formula & symmetry & system & functional & remark & result \\
\hline
nitrogen substituting for oxygen in amorphous InGaZnO$_{4}$ generated with a cooling rate of 270 K/ps & - & at an O site originally bonded to Ga at 1.90 Å, Zn at 1.98 Å, Zn at 2.05 Å, In at 2.19 Å, Fermi level at the conduction band minimum, against ½N2 and ½O2 & DFT (r2SCAN) & a learned potential made the glass; not checked against measurements, and a related check on crystals missed; one site in one model & formation energy (charge +1) 5.42 eV; formation energy (charge -1) 4.17 eV \\
dissociative electron ionisation of an isolated GaO(OH) molecule giving neutral Ga(OH), O⁺ and 2 outgoing electrons & - & - & PBE0-D3(BJ)//ωB97X-D3(BJ) & not checked against measurements & thermochemical threshold energy at 0 K 16.92 eV \\
diamond cubic Si & Fd$\bar{3}$m, #227 & O at a substitutional site ($\mathrm{O_{Si}}$), neutral, O relaxed off the site, like an interstitial beside a vacancy, 1e20 defects/cm³ & r2SCAN + T-matrix and Boltzmann transport & this method missed its lab check & lattice thermal conductivity at 200 K 69.0 W/(m K); lattice thermal conductivity at 400 K 42.6 W/(m K); lattice thermal conductivity at 600 K 32.3 W/(m K) \\
unsupported ultrathin film of rutile-phase TiO$_{2}$ (P42/mnm) consisting of 5 cation planes parallel to (101) & - & bare & r2SCAN+rVV10 & not checked against measurements; the k-mesh can miss a band edge & electron affinity (from the bulk band edge, mean of both faces) 4.59 eV \\